DFT results

[GGA-PBEsol] ordered Mg0.5Zn0.5O (R3m), neutral magnesium antisite on the zinc site (Mg_Zn), 28-atom cell, from the pure elements: defect formation enthalpy ΔH_f = -2.31 eV
[PET-OMat-S (machine-learned potential)] Si6C5Ge (P1), neutral Si vacancy (site 2 of 6), 36-atom cell, from the pure elements: defect formation enthalpy ΔH_f = 5.13 eV
[DFT-LDA] In5GaPAs5 (P3m1), neutral arsenic antisite on the indium site (As_In) (site 5 of 5), 36-atom cell, from the pure elements (remark: doubtful: it includes the strain energy of another functional's geometry): defect formation enthalpy ΔH_f = 1.67 eV
[rSCAN] Ti2CN (R-3m), neutral titanium monovacancy (V_Ti), 28-atom cell, from the pure elements (remark: doubtful: it includes the strain energy of another functional's geometry): defect formation enthalpy ΔH_f = 5.81 eV
[MS2] PbSiGe2 (R3m), neutral lead antisite on the silicon site (Pb_Si), 28-atom cell, from the pure elements (remark: doubtful: it includes the strain energy of another functional's geometry): defect formation enthalpy ΔH_f = 0.19 eV
[r²SCAN] Cd2MgZnS3Te (Pm), neutral cadmium monovacancy (V_Cd) (next to 3 S and 1 Te), 32-atom cell, from the pure elements: defect formation enthalpy ΔH_f = 3.76 eV
[GGA-PBE] Co2HfSi2 (I4/mmm), neutral cobalt monovacancy (V_Co), under -1.5% of biaxial strain in the (001) plane (on the ordered crystal's own axes), 25-atom cell, from the pure elements: defect formation enthalpy ΔH_f = 1.46 eV
[PBE+D3] ordered Sn0.5Si0.5O2 (Cmmm), neutral lithium interstitial (Li_i), 24-atom cell, from the pure elements (remark: doubtful: it includes the strain energy of another functional's geometry): defect formation enthalpy ΔH_f = 0.51 eV